First-principles data

compound; symmetry; method; result
IrMgSb; F-43m; r²SCAN; atomic volume 20 A^3/atom
Ni3Sb4Th3; I-43d; r²SCAN; formation energy from the elements -1.0 eV per atom